Calculated properties

crystal & case & functional & remark & QCC C_Q for Zn-67 [MHz] \\
\hline
InGaZnO4 (amorphous, low density, 5.53 g/cm³) & Zn atom (bonded to 4 O; 2.49 Å from the defect) at interstitial H (charge -1; as H on metal; nearest metals Zn at 1.8 Å, In at 1.9 Å, Zn at 2.5 Å, Ga at 2.8 Å and In at 3.1 Å) & LAK on r2SCAN geometries & such values missed their lab check; a learned potential made the glass; usually not the lowest form at this charge & 22.7 \\